DFT results

Crystal & Symmetry & System & Theory & Remark & Defect's acceptor level, above the valence-band top [eV] & Defect's deepest level, from the nearer band edge [eV] \\
\hline
cubic zinc(II) oxide & F-43m & N_O center & r2SCAN, against HSE06's band edges & - & 1.61 & 0.79 \\
wurtzite zinc(II) sulfide & P6_3mc & C_i center & r2SCAN, against HSE06's band edges & - & 2.30 & 1.54 \\
orthorhombic Cu3PS2Se2 & Pmn2_1 & Pd_Cu center & r2SCAN, against HSE06's band edges & - & 0.92 & 0.66 \\
tetragonal CuGaTe4Zn2 & I-42m & Zn_Ga center & a hydrogen-like model (on r2SCAN's band mass) & a hydrogen-like estimate & 0.04 & 0.04 \\
trigonal As2Bi4Se3 & P-3m1 & Sr_Bi center & a hydrogen-like model (on r2SCAN+rVV10's band mass) & a hydrogen-like estimate & 0.00 & 0.00 \\
orthorhombic aluminum molybdate & Pbcn & substitutional vanadium impurity at the molybdenum site & r2SCAN, against HSE06's band edges & - & 2.12 & 2.12 \\
monoclinic CdCu2GeS3Te & Cm & As_S center & r2SCAN, against HSE06's band edges & - & 0.10 & 0.10 \\
tetragonal Ge2SiSn & I-42d & Al_Ge center & a hydrogen-like model (on r2SCAN's band mass) & a hydrogen-like estimate & 0.01 & 0.01 \\